1. clean Cu(111) surface, surface Cu atom (bonded to 9 Cu, and to In of the adsorbate; level with the adsorbate-free surface's top heavy atom; one of 3 alike) beside intact adsorbed (3-dimethylaminopropyl)dimethylindium, θ = 1.14 nm⁻²: RPBE ΔSCF on r2SCAN+rVV10 geometries (remark: its lab check passed, but had no case like this; partly dissociated, with a bond stretched by over 18%; at best metastable, as a reacted form is lower) Cu 2p3/2 binding energy (referenced to the Fermi level, calibrated to one measured line) 932.66 eV, Cu 2p3/2 CLS relative to the substrate component -0.15 eV